Simulation summary

Formula; Space group; Theory; Maximum ρλ over the transport axes [×10⁻¹⁶ Ω m²]
B4 Ca3 N3 Ni4; I4/mmm; r2SCAN meta-GGA; 59.8
Co2 Fe1 Ir9; P4/mmm; r2SCAN meta-GGA; 13.1